We ran evGW0@PBEsol on ordered AgIn0.5Al0.5TeSe in No. 1 and found that its calculated E_g^dir is 1.304 eV.
When AuInAt4 in No. 82 (at the lattice parameters of AgInAt4) is calculated with r²SCAN, the average nearest-neighbor distance ⟨d_NN⟩ is 2.863 Å and the average nearest-neighbor distance at the 4-coordinate Au site is 2.887 Å.
We ran HSE06 on V3Mo5 in No. 123 and found that its calculated band-gap energy is 0.00 eV.
We ran OFR2 on TaNb2WP4 in No. 25 and found that its average volume per atom is 15.3 Å3/atom.
When SrPbF6 in No. 149 (at the lattice parameters of SrSnF6) is calculated with r²SCAN (remark: without LO-TO splitting), the maximum zone-center phonon frequency (no LO-TO splitting) is 547 1/cm.
We ran r²SCAN on FeSeS in No. 31 (remark: without LO-TO splitting) and found that its maximum zone-center phonon frequency (no LO-TO splitting) is 406 1/cm.
We ran r²SCAN on ordered Hg0.5Cd0.5S in No. 8 and found that its average volume per atom is 25.7 Å3/atom.
We ran LDA on Mg2CdSe3 in No. 9 and found that its average volume per atom is 26.2 Å3/atom.